CCSD(T) with measured sublimation enthalpies gives the reaction Ir(CH2CHCH2)(CO)3(g) + 1/4 N2H4(g) → Ir(s) + 3/2 C2H2(g) + 3 CO(g) + 3/2 H2(g) + 1/4 N2(g) a reaction enthalpy at 298 K of 3.89 eV.